Calculated properties

* SrScPt2In (I-4m2), Hg substituting for In, 1 in 5: HSE06 energy of substitution 0.6 eV
* Pd2Sn4Sb (#166), Ag_Pd, 1 in 8: MS-PBEl (remark: doubtful: it includes the strain energy of another functional's geometry) energy of substitution 1.3 eV